Cl6 Hf1 Na2 in R-3 | HSE06 | calculated band gap: 5.51 eV
Al1 B4 Ti1 in P6/mmm, (0001)-oriented surface, another cut | r2SCAN | surface energy: 1.97 J/m²
Pa3 Si1 in Pm-3m, (111)-oriented surface | PBE | work function: 3.43 eV
Ca2Sc3CO4 in I4/mmm, (001) surface | r2SCAN | work function: 2.83 eV